First-principles data

KMnSbCl₆ in #149, neutral interstitial K (Kᵢ), 27-atom host supercell by r2SCAN → net spin moment of the cell 14 μB, largest spin moment on one atom 4.510 μB
HfZrPtS₆ (hafnium zirconium platinum sulfide) in #156, neutral vacant S site (Va_S) (site 6 of 6), 36-atom host supercell by BEEF-vdW (remark: doubtful: the moment doesn't fit the electron count, so bands are partly filled on this k-mesh) → net spin moment of the cell 1.867 μB, largest spin moment on one atom 0.274 μB
AgBC₄N₄ in #215, Ag-site Mo (Mo_Ag), 1 of 4 replaced by MGGAC → net spin moment of the cell 0.985 μB, largest spin moment on one atom 0.316 μB
Ru-Rh-Co-Al compound Ru₂Rh₃CoAl₆ in #139, neutral Ru-on-Al antisite defect (Ru_Al) (next to 4 Rh and 4 Ru), 24-atom host supercell by r2SCAN (remark: doubtful) → net spin moment of the cell 2.715 μB
CsNaHgS₂ (cesium sodium mercury sulfide) in #12, neutral vacant Na site (Va_Na), 30-atom host supercell by r2SCAN → net spin moment of the cell 1 μB, largest spin moment on one atom 0.143 μB
AsOF in #14, O-site P (P_O), 12.5% P substitution by PBEsol+SOC → net spin moment of the cell 1 μB, largest spin moment on one atom 0.353 μB, largest orbital moment on one atom, in size 0.000 μB
Li₇TaO₆ (lithium tantalum oxide) in #146, Li-site Sn (Sn_Li) (site 1 of 3), 1 of 14 replaced by LDA → net spin moment of the cell 1 μB, largest spin moment on one atom 0.129 μB
Cs₃RbTe₂ (cesium rubidium telluride) in #115, neutral vacant Cs site (Va_Cs) (site 1 of 3), 24-atom host supercell by r2SCAN+D4 → net spin moment of the cell 1 μB, largest spin moment on one atom 0.136 μB
RbLaTl₂I₆ (rubidium lanthanum thallium iodide) in #146, neutral vacant Tl site (Va_Tl) (site 2 of 2), 30-atom host supercell by PBEsol (remark: doubtful) → net spin moment of the cell 0.397 μB, largest spin moment on one atom 0.070 μB
HBiSe2O6 in Cmc21, neutral Bi-on-Se antisite (site 2 of 2), 60-atom cell by r2SCAN+D3(BJ) → net spin moment of the cell 1 μB, largest spin moment on one atom 0.186 μB
Ga₃BN₃P in #156, neutral B-on-P antisite defect (B_P), 32-atom host supercell by HSE06 (remark: doubtful) → net spin moment of the cell 0.222 μB, largest spin moment on one atom 0.061 μB
Fr₂KRuF₆ (francium potassium ruthenium fluoride) in #225, neutral vacant Fr site (Va_Fr), 30-atom host supercell by r2SCAN → net spin moment of the cell 4 μB, largest spin moment on one atom 0.944 μB
Ba₂CaFeO₆ (barium calcium iron oxide) in #225, neutral Ca-on-Ba antisite defect (Ca_Ba), 30-atom host supercell by HSE06 → net spin moment of the cell 12 μB, largest spin moment on one atom 2.668 μB
LiCaCl₃ (lithium calcium chloride) in #161, neutral Li-on-Ca antisite defect (Li_Ca), 40-atom host supercell by PBEsol (remark: doubtful: the moment doesn't fit the electron count, so bands are partly filled on this k-mesh) → net spin moment of the cell 0.730 μB, largest spin moment on one atom 0.070 μB
MoBiF6 in R-3, Pb substituting for Bi, 1 in 4 by PBEsol → net spin moment of the cell 11 μB, largest spin moment on one atom 1.892 μB
Mg₂Cd₄S₅Se in #8, neutral interstitial Mg (Mgᵢ), 36-atom host supercell by OFR2 (remark: doubtful) → net spin moment of the cell 0.246 μB, largest spin moment on one atom 0.061 μB
KScIn2Br6 in R3, neutral In vacancy (site 1 of 2), 30-atom cell by r2SCAN (remark: doubtful) → net spin moment of the cell 1 μB
WMoSe₂Te₂ in #164, W-site Nb (Nb_W), 1 of 6 replaced by r2SCAN+rVV10 (remark: doubtful) → net spin moment of the cell 0.198 μB, largest spin moment on one atom 0.045 μB
CuIn₅S₄Se₄ in #111, neutral Se-on-In antisite defect (Se_In) (next to 4 Se), 28-atom host supercell by r2SCAN+D3(BJ)-ATM (remark: doubtful) → net spin moment of the cell 0.333 μB, largest spin moment on one atom 0.059 μB
CsNaPH in #156, P-site Ge (Ge_P), 25% Ge substitution by r2SCAN+D3(BJ) → net spin moment of the cell 1 μB, largest spin moment on one atom 0.154 μB
Sr3CaO4 in Pm-3m, P substituting for O (next to 2 Ca and 4 Sr), 1 in 16 by mBEEF → net spin moment of the cell 0.999 μB, largest spin moment on one atom 0.342 μB
YInSe₂ (yttrium indium selenide) in #166, Y-site Hf (Hf_Y), 1 of 7 replaced by PBEsol (remark: doubtful) → net spin moment of the cell 0.316 μB, largest spin moment on one atom 0.058 μB
RbAgI₂ (rubidium silver iodide) in #119, neutral interstitial Ag (Agᵢ), 36-atom host supercell by DD-r2SCANH (remark: doubtful) → net spin moment of the cell 1 μB
stannite Cu2HgSiTe4 in I-42m, Nb substituting for Hg, 1 in 5 by optB88-vdW (remark: doubtful: the moment doesn't fit the electron count, so bands are partly filled on this k-mesh) → net spin moment of the cell 0.779 μB, largest spin moment on one atom 0.717 μB
H₂CuSe₂O₆ in #14, Cu-site Ag (Ag_Cu), 1 of 4 replaced by PBEsol (remark: not the ground state; doubtful: the cells may be in different spin or electronic states, so their differences needn't come from the stated change) → net spin moment of the cell 2 μB
1T-PtS₂ in #164, Pt-site Fe (Fe_Pt), 1 of 9 replaced by rVV10 (remark: doubtful: the moment doesn't fit the electron count, so bands are partly filled on this k-mesh) → net spin moment of the cell 1.471 μB, largest spin moment on one atom 1.335 μB
GeS₂ in #43, Ge-site vanadium (site 1 of 2), 1 of 12 replaced by LDA → net spin moment of the cell 1 μB, largest spin moment on one atom 0.820 μB
In₅GaP₃As₃ in #6, In-site Mg (Mg_In) (site 2 of 5), 1 of 10 replaced by r2SCAN (remark: doubtful) → net spin moment of the cell 0.333 μB, largest spin moment on one atom 0.050 μB
MgPd₃O₆ (magnesium palladium oxide) in #65, Pd-site Cu (Cu_Pd) (6-fold site), 1 of 12 replaced by r2SCAN+D3(BJ)-ATM (remark: doubtful: the moment doesn't fit the electron count, so bands are partly filled on this k-mesh) → net spin moment of the cell 1.5 μB, largest spin moment on one atom 0.926 μB
Ba₃V₂O₈ (barium vanadium oxide) in #166, Ba-site Zr (Zr_Ba) (6-fold site), 16.7% Zr substitution by r2SCAN+D3(BJ)-ATM → net spin moment of the cell 2 μB
Mg3BN3 in P4/mmm, neutral B vacancy, 56-atom cell by PBEsol → net spin moment of the cell 3 μB, largest spin moment on one atom 0.372 μB
Fe3Ge in Pm-3m, Ru substituting for Fe, 1 in 24 by vdW-DF-cx (remark: doubtful) → net spin moment of the cell 51.25 μB